Computed values

AgBi₂ClSe₃ [P2₁/m], (010) surface, 8.2 Å thick film by HISS => calculated band gap 1.78 eV